Computed values

Task: estimate the r²SCAN+D3(BJ) result for a 2D sheet of monoclinic InSb3STe5 (No. 8) (2L) (remark: doubtful).
Answer: electron affinity (EA) 4.69 eV

Task: estimate the SG4 result for monoclinic KICl2(0 0 1) surface (No. 15) (4.3 Å thick layer).
Answer: electron affinity (EA) 3.36 eV

Q: What does hybrid DFT (HSE06) give for orthorhombic BiGaO3(0 0 1) surface (No. 62) (10.8 Å thick layer) (remark: doubtful: the cells may differ in a second way, such as a distortion that only some of them made, so their differences needn't come from the stated change)?
A: The electron affinity (EA) is 1.80 eV.

Task: estimate the DFT (r2SCAN) result for orthorhombic Sn2Se3(0 0 1) surface (No. 62) (7.1 Å thick layer).
Answer: electron affinity (EA) 4.69 eV

Q: What does r²SCAN+D4 give for monoclinic Rb2CdZn2O4(1 1 0) surface (No. 12) (13.1 Å thick layer)?
A: The electron affinity (EA) is 2.06 eV.

Q: What does hybrid DFT (HSE06) give for trigonal PdF3(10-10) surface (No. 150) (6.3 Å thick layer)?
A: The electron affinity (EA) is 8.28 eV.

Task: estimate the HISS result for monoclinic KAsF6(0 1 0) surface (No. 12) (15.4 Å thick layer).
Answer: electron affinity (EA) 2.75 eV

Task: estimate the HISS result for monoclinic Hg2As3Br(1 1 0) surface (No. 15) (12.1 Å thick layer).
Answer: electron affinity (EA) 4.31 eV

Task: estimate the hybrid DFT (HSE06) result for a (100) thin film of SrTeO4 (~8 Å thick, outermost O replaced by Se).
Answer: electron affinity (EA) 4.57 eV

Task: estimate the HSEsol result for orthorhombic YMoN3(0 1 0) surface (No. 40) (14.4 Å thick layer).
Answer: electron affinity (EA) 3.20 eV

Q: What does mTASK give for a sheet of BSe (R-3m) (4 layers)?
A: The electron affinity (EA) is 1.87 eV.

Task: estimate the r²SCAN+SOC result for rhombohedral CaZrP2(11-20) surface (No. 160) (9.4 Å thick layer).
Answer: electron affinity (EA) 3.87 eV

Task: estimate the hybrid DFT (HSE06) result for the (100) surface of Tl5Br4I (C2/m) (13.5 Å film).
Answer: electron affinity (EA) 2.69 eV

Q: What does vdW-DF-cx give for orthorhombic HgZn4S3Se2(0 1 0) surface (No. 44) (7.9 Å thick layer)?
A: The electron affinity (EA) is 3.93 eV.

Q: What does DFT-PBEsol give for orthorhombic LaTaO4(1 1 0) surface (7.6 Å thick layer)?
A: The electron affinity (EA) is 1.89 eV.

Q: What does hybrid DFT (HSE06) give for the (010) surface of Cu2CdGeSSe3 (Cm) (4.0 Å film)?
A: The electron affinity (EA) is 3.59 eV.